Within HSE06, tetragonal lanthanum actinium aluminum oxide LaAcAl₂O₆ (P4/mmm) is found to have a net magnetization of 0.00 Bohr magnetons per atom. orthorhombic intermetallic Pt₃Zn₂Ga (Pmmm) (spin-orbit: if heavy) was studied in Ziman's formula (on r²SCAN's electron-phonon coupling, with PBEsol's spin-orbit correction), where its r2SCAN phonon-limited temperature coefficient of resistivity α at 300 K with any correction for spin-orbit coupling equals 0.344 % per K. trigonal Ge(SeO₄)₂ (P3̄) was studied in r²SCAN+D4, where its mean atomic volume equals 12.6 Å3/atom. hexagonal thallium niobium oxide Tl₃Nb₄O₈ (P6̄m2) was studied in r2SCAN, where its net magnetization equals 0.00 Bohr magnetons per atom.